DFT results

The point defect Mn(i) in zinc-blende SiGe [F-43m] (an ordered alloy, charge +1, spin 2, about C3v symmetry, nucleus: Ge with 4 Si at 2.40 to 2.46 Å and 1 Mn at 2.81 Å, 2.81 Å from the atom with the most spin, mean of 3 alike) was studied in DD-PBE0 on HSE06 geometries, where its spin density integrated over the atom's Voronoi cell equals 0.033 electrons.

Be on Al's site next to a vacancy of N in wurtzite AlN [P63mc] (charge +1, spin 1/2, about Cs symmetry, nucleus: Al with 3 N at 1.82 to 1.83 Å, 3.45 Å from the atom with the most spin) was studied in PBEsol on HSE06 geometries, where its quadrupole coupling constant CQ(²⁷Al) equals 26.1 MHz and its spin density integrated over the atom's Voronoi cell equals 0.142 electrons.

Mn substitutionals on Si sites at the (113) TB in C54 TiSi2 (2.79 solute atoms per nm², with a the shortest axis and c the longest) was studied in r2SCAN meta-GGA (remark: the solute changed the boundary's structure), where its closest Mn-Si approach equals 2.27 Å, its closest Mn-Ti approach equals 2.48 Å, its Mn solute Bader net charge equals -0.45 e and its additional expansion perpendicular to the boundary plane vs. the clean boundary equals -0.11 Å.

Si substituting for Hf at the (011) twin boundary in monoclinic HfO2 (substituting on the most open Hf site, charge 0, one solute atom per 1.13 nm²) was studied in r2SCAN meta-GGA (remark: not checked against measurements), where its E_seg vs. substitutional solute in bulk HfO2 (E_seg < 0: segregation favored) equals -1.53 eV.

Within r2SCAN on HSE06 geometries, the Mg(Si)–As(Si) pair in 4H-silicon carbide [P63mc] (4H polytype, charge 0, spin 1/2, on the quasi-cubic site of Si and the quasi-cubic site of Si, about C1 symmetry, nucleus: Mg with 4 C at 2.06 to 2.17 Å, part of the defect, 2.17 Å from the atom with the most spin) (remark: the isotropic part lacks core polarization) is found to have an isotropic hyperfine constant a(²⁵Mg) of 2.92 MHz and a ²⁵Mg axial hyperfine parameter b (A∥ = a + 2b) of -3.30 MHz.

the protonolysis reaction RuCl3I(g) + HI(g) → RuCl2I2(g) + HCl(g) was studied in PW6B95-D3(BJ)//ωB97X-D3(BJ) (remark: the same calculation in ωB97M-V missed its lab check on transition metals' reaction enthalpies; a ground state's spin is unsure), where its ΔrH(298 K) equals -41.5 kJ/mol.

Within r2SCAN meta-GGA, the H(i)–Zn(Cu) pair in cuprite copper(I) oxide (charge 0, C1 but nearly Cs symmetry, local vibrational mode: the highest of 3, mainly a stretch of Zn-H) (remark: the structure may be metastable in r2SCAN) is found to have a harmonic wavenumber of 1576 cm-1 and a harmonic wavenumber with deuterium substituted for the hydrogen atom of the defect of 1123 cm-1.

the SiO2/4H-SiC(1-100) interface with one nearby C atom replaced by Si (1.0 Å into the 4H-SiC from interface 2, at a site bonded to 4 Si) was studied in TASK (remark: one site in one model; its rebonding leaves an atom further out short of a bond; the same calculation in HSE06 missed its lab check), where its U_eff (q = +1) equals 0.64 eV.

The Ge(Y)–Ge(Y) pair in cubic yttria [Ia-3] (charge +1, spin 1/2, on the Y site with 6 O at a mean 2.28 Å and the Y site with 6 O at a mean 2.28 Å, about C1 symmetry, nucleus: Ge with 4 O at 1.77 to 1.81 Å, part of the defect, 3.89 Å from the atom with the most spin) was studied in r2SCAN on HSE06 geometries (remark: this charge is never the stable one), where its CQ(⁷³Ge) equals 26.8 MHz and its spin density integrated over the atom's Voronoi cell equals 0.001 electrons.

Within r2SCAN+rVV10, the band of the O-H stretch of hydrogen-bonded OH bonded to two Al and Ru (the higher in wavenumber of 2 such; one mode per cell) at the reacting site after the step O-H* + Ru(EtCp)2 → O-Ru(EtCp)* + EtCpH on hydroxylated α-Al2O3(0001) surface with 15.3 bridging OH groups per nm² (1.4 nm² cell) (remark: such values missed their lab check in r2SCAN+rVV10; the product may have lower forms; rough for a hydrogen-bonded group) is found to have a ν_anh (Morse estimate) of 3421 cm-1.

The H(i)–Zr(La) pair in A-lanthana (charge +2, C1 symmetry, local vibrational mode: the 3rd highest of 3 found about its light atoms, a bend or wag of H across its bond to O) was studied in RPBE at r2SCAN's lattice (remark: the structure may be metastable in r2SCAN; further local modes may be missing), where its harmonic wavenumber equals 893 cm-1.

Within transition-state theory on RPBE, a single W adatom on Ru(0001) with Ge in a quarter of its top layer (remark: not checked against measurements; the added element's arrangement is assumed; the prefactor is assumed, and may be tenfold off) is found to have an adatom-surface atom exchange rate per path at 25 °C of 0.00094 s⁻¹, an adatom-surface atom exchange rate per path at 100 °C of 1.8 s⁻¹, an adatom-surface atom exchange rate per path at 250 °C of 10000 s⁻¹ and an adatom-surface atom exchange rate per path at 400 °C of 1.4e+06 s⁻¹.